Computed values

orthorhombic CsCNS [Pnma, No. 62], Sb_S center, 25% Sb
functional: r²SCAN+D3(BJ)-ATM
net spin moment of the cell: 1 μB
largest spin moment on one atom: 0.104 μB

orthorhombic HfWO5 [Pmm2, No. 25], N_O center (site 6 of 6), 10% N
functional: r2SCAN
net spin moment of the cell: 1.037 μB
largest spin moment on one atom: 0.654 μB